[HSE] La2TiZnSb2O2 in P-4m2: theoretical band-gap energy = 0.00 eV
[r²SCAN] FeGa2S4 in I-42m: magnetization M = 0.00 μB/atom
[r²SCAN+rVV10] Na3CdIn3Cl8 in R-3m: heat of formation = -1.50 eV/atom
[r²SCAN] La8CoRu2 in C2/m: density of states at the Fermi level = 0.96 per eV per atom